Calculations on O12P3Ti2V (space group R-3c) with r²SCAN+U (remark: has imaginary modes) yield a largest imaginary phonon frequency of -309 cm⁻¹.